Crystal; System; Functional; Remark; Infrared intensity (per cell, field normal to the surface) [km/mol]
alpha-cristobalite SiO2 (101) surface carrying 4.9 × 10¹⁴ single silanols/cm²; "band of the bend of OH bonded to Si (mixed with the Si-O stretch of OH bonded to Si; motion of the slab's own bonds; the higher in wavenumber of 2 such; one mode per cell) at the reacting site after the step O-SiMe3* + [AlMe2(OiPr)]2 → O-Al2Me3(OiPr)2* + SiMe4 (earlier: SiMe3(NMe2) binds at O-H and loses NMe2 as HNMe2), 1.6 nm² supercell"; rev-vdW-DF2; "not checked against measurements; the product may have lower forms"; 12
otherwise adsorbate-free Si(001)(2×1); "band of the antisymmetric Ge-Si stretch of SiH bonded to two Ge and Si (mixed with the motion of the slab's own bonds; one mode per cell) at the reacting site after the step SiH2* → SiH* + H* (bridging neighbouring atoms of two dimers in one row (Ge and Ge)), 2.4 nm² supercell"; r2SCAN+rVV10; "not checked against measurements; the product may have lower forms"; 0.1
amorphous InGaZnO4 surface model (OH coverage = 6.9 nm⁻²); band of the O-H stretch of hydrogen-bonded OH bonded to two Zn (one mode per cell) at the reacting site after the step O-H* + O-ZnEt* → (O)2Zn* + C2H6 (earlier: ZnEt2 binds at O-H and loses Et as C2H6), 1.2 nm² supercell; DFT (PBEsol); "not checked against measurements; one small patch, and a learned potential made the glass; the product may have lower forms"; 24
4H-SiC(0001), with one OH on each top Si atom; band of the O-H stretch of weakly hydrogen-bonded OH bonded to Mo and Si (2 modes per cell) at the reacting site after the step O-H* + MoO2Cl2 → O-MoO2Cl* + HCl, 1.0 nm² cell; rev-vdW-DF2; "not checked against measurements; an idealized termination; the product may have lower forms"; 17
Ru(0001) with 0.25 ML of O in hcp hollows, (2×2); "band of the antisymmetric C-H stretch of CH3 bonded to N (the lower in wavenumber of 2 such; 2 modes per cell) at the reacting site after the step SiMe3(NMe2) → SiMe3* + NMe2*, 1.0 nm² supercell"; DFT (PBEsol); "not checked against measurements; the product may have lower forms"; 0.5